crystal & symmetry & functional & result \\
\hline
SrCrNiP2 & F222 & r2SCAN & theoretical band gap 0.0 eV \\
ZrNb4TaGe4 & P4/m & SevenNet-l3i5 (machine-learned potential) & V/N 17 Å³ per atom \\